DFT results

Task: estimate the RPBE//rev-vdW-DF2 result for Rh(CH2CHCH2)3 adsorbed on Rh(111) precovered with 1.9 CH2CHCH2 per nm² (1.57 nm² cell) (remark: the same calculation in rev-vdW-DF2 missed its lab check on clean surfaces).
Answer: adsorption energy E_ads (negative = bound) 1.03 eV